{"formula": "tetragonal titanium trialuminide", "sg": "I4/mmm, #139", "case": "La(Ti) center (site 2 of 2), La doping level: 12.5%", "xc": "HSE06 hybrid DFT", "DOS within ~0.4 eV of EF [states/eV per atom]": 0.292}
{"formula": "In3GaSe3S", "case": "Zn(Ga) center in a sheet, 1/4 substitution", "xc": "HISS", "remark": "doubtful", "IP [eV]": 6.55}
{"formula": "monoclinic Sn2Ge3Se4Te", "sg": "Cm, #8", "case": "neutral Se(Sn) center (next to 4 Se and 2 Te), relative to the pure elements, supercell of 30 atoms", "xc": "DFT (PBEsol)", "energy of formation [eV]": 1.56}
{"formula": "orthorhombic Ti6Co5Cu", "sg": "Immm, #71", "case": "(001) surface plane, 6.3 Å thick film", "xc": "EAM (force field)", "surface energy γ [J m-2]": 1.71}
{"formula": "rhombohedral STO", "sg": "R-3, #148", "case": "(10-11) surface plane, 4.4 Å thick film", "expt.": "bulk SrTiO3 (cubic perovskite, Pm-3m): smallest direct gap = 3.75 eV (Γ-Γ)", "xc": "r2SCAN+D3(BJ)", "calculated smallest direct gap [eV]": 4.165}
{"formula": "tetragonal Mg2LaPt2", "sg": "I4/mmm, #139", "case": "(100) surface plane, 4.1 Å thick film", "xc": "DFT (PBEsol)", "remark": "doubtful", "DOS within ~0.2 eV of EF [states/eV per atom]": 0.566}
{"formula": "rhombohedral InSnBr3", "sg": "R3c, #161", "case": "Mn(In) center, 1/6 substitution", "xc": "HSE06 hybrid DFT", "calculated maximum bandgap in the neighbourhood of the Fermi energy [eV]": 1.545, "calculated E_gap (HOMO-LUMO) [eV]": 0.000, "M_tot per cell [μB]": 4, "largest on-site spin moment [μB]": 4.618}
{"formula": "quadruple perovskite AgCu3V4O12", "case": "neutral Vac(O) center, relative to the pure elements, supercell of 40 atoms", "xc": "HSE06 hybrid DFT", "remark": "doubtful: it includes the strain energy of another functional's geometry", "energy of formation [eV]": -2.70}